Calculated properties

| compound | case | theory | remark | oxygen-17 quadrupolar coupling C_Q [MHz] | ηQ |
|---|---|---|---|---|---|
| a-InGaZnO4 model prepared by cooling at 270 K/ps | O atom (bonded to 2 In, 1 Ga and 1 Zn at 2.00 to 2.16 Å), quenched structure 8, no defects | r2SCAN meta-GGA | such values missed their lab check; a learned potential made the glass | 2.42 | 0.08 |